Computed values

N_O in a-InGaZnO₄, O site originally coordinated by Zn (1.96 Å) and two In (2.03 and 2.08 Å); r2SCAN (remark: a learned potential made the glass; not checked against measurements, and a related check on crystals missed; a single hole may be bound too weakly; one site in one model; in a larger cell the conduction band may take its electrons); acceptor level (−1/0) below E_c -0.12 eV; acceptor level (−1/0) above E_v 1.37 eV